Simulation summary

Crystal	Space group	Theory	Result
double perovskite Gd₂MgIrO₆	-	r²SCAN	rms displacement along one axis at 0 K (Gd) 0.032 Å; rms displacement along one axis at 0 K (Mg) 0.047 Å; rms displacement along one axis at 0 K (Ir) 0.025 Å; rms displacement along one axis at 0 K (O) 0.055 Å
orthorhombic Li₂MnSiO₄	No. 31	r2SCAN+U	rms displacement along one axis at 0 K (Li) 0.078 Å; rms displacement along one axis at 0 K (Mn) 0.046 Å; rms displacement along one axis at 0 K (Si) 0.042 Å; rms displacement along one axis at 0 K (O) 0.056 Å
Sr2CaMoO6	P21/c	r²SCAN	rms displacement along one axis at 0 K (Sr) 0.043 Å; rms displacement along one axis at 0 K (Ca) 0.044 Å; rms displacement along one axis at 0 K (Mo) 0.032 Å; rms displacement along one axis at 0 K (O) 0.061 Å
trigonal AgNiRuF₆	No. 163	r2SCAN+U	rms displacement along one axis at 0 K (Ag) 0.046 Å; rms displacement along one axis at 0 K (Ni) 0.045 Å; rms displacement along one axis at 0 K (Ru) 0.038 Å; rms displacement along one axis at 0 K (F) 0.067 Å
CsCl-type NiSi	-	r²SCAN	rms displacement along one axis at 0 K (Ni) 0.050 Å; rms displacement along one axis at 0 K (Si) 0.052 Å
hexagonal YAuGe	No. 186	r²SCAN	rms displacement along one axis at 0 K (Y) 0.041 Å; rms displacement along one axis at 0 K (Au) 0.037 Å; rms displacement along one axis at 0 K (Ge) 0.041 Å
hexagonal EuHgSn	No. 186	r²SCAN	rms displacement along one axis at 0 K (Eu) 0.040 Å; rms displacement along one axis at 0 K (Hg) 0.040 Å; rms displacement along one axis at 0 K (Sn) 0.040 Å
orthorhombic BaSnSi₂O₆	No. 63	r²SCAN	rms displacement along one axis at 0 K (Ba) 0.037 Å; rms displacement along one axis at 0 K (Sn) 0.036 Å; rms displacement along one axis at 0 K (Si) 0.041 Å; rms displacement along one axis at 0 K (O) 0.060 Å
hexagonal YbHg₃	No. 194	r²SCAN	rms displacement along one axis at 0 K (Yb) 0.042 Å; rms displacement along one axis at 0 K (Hg) 0.042 Å
antifluorite Mg2Sn	Fm-3m	r²SCAN	rms displacement along one axis at 0 K (Mg) 0.063 Å; rms displacement along one axis at 0 K (Sn) 0.040 Å
alpha-LaS₂	No. 14	r²SCAN	rms displacement along one axis at 0 K (La) 0.036 Å; rms displacement along one axis at 0 K (S) 0.053 Å
rhombohedral Pr(HCO₂)₃	No. 160	r²SCAN	rms displacement along one axis at 0 K (Pr) 0.033 Å; rms displacement along one axis at 0 K (H) 0.151 Å; rms displacement along one axis at 0 K (C) 0.064 Å; rms displacement along one axis at 0 K (O) 0.067 Å